Simulation summary

SrGeN2 [No. 122] by HSE06+BSE -> RI at 589 nm (incl. excitons) 2.500